DFT results

Y$_2$CoSe$_2$F$_4$ (space group Cm)
functional: r2SCAN+rVV10
maximum atomic magnetic moment μ$_{max}$: 2.27 μ_B
spontaneous magnetization: 0.00 T
absolute DOS spin polarization at E$_F$: 0.00 %
energetic preference for ferromagnetism over the lowest-lying alternative ordering: -142 meV per magnetic atom

Mn$_{11}$As$_4$Te$_5$ (space group Cmme)
functional: r2SCAN+rVV10
volumetric mass density: 5.33 g/cc
decomposition energy ΔE$_d$ (compound minus competing phases): 10 meV atom⁻¹
cohesive energy of the solid: 3.62 eV/atom

MnFe$_2$O$_4$(001) slab (space group Imma)
functional: r2SCAN+U
surface formation energy: 1.03 J/m²

Mn$_2$IrPd$_2$ (space group Cmmm)
functional: r²SCAN
compression modulus: 171 GPa

Mn3Pd (space group P-4m2), (112) surface
functional: r²SCAN
surface formation energy: 1.78 J/m²

V$_3$Sn(211) slab (space group Pm$\bar{3}$n)
functional: r²SCAN
surface formation energy: 1.95 J/m²

FeRhGa$_2$ (space group Fm$\bar{3}$m)
functional: GGA-PBEsol
modulus of elasticity in shear: 95 GPa
Young's modulus E: 247 GPa

MnFeGa$_2$ (space group P4/mmm)
functional: r²SCAN
atomic volume: 13.5 Å3/atom

HoOBr (space group R$\bar{3}$m)
functional: r2SCAN+rVV10
atomic volume: 20.3 Å3/atom

Hg$_2$Te (space group Cmcm)
functional: r2SCAN+rVV10
atomic volume: 30.4 Å3/atom

SrRh$_5$As$_2$ (space group Immm)
functional: r²SCAN
modulus of elasticity in shear: 64 GPa
Young's modulus E: 170 GPa

Na$_3$MoF$_6$ (space group P2$_1$/c)
functional: r²SCAN
remark: the magnetic order is undecided
total magnetic moment per atom: 0.30 μB per atom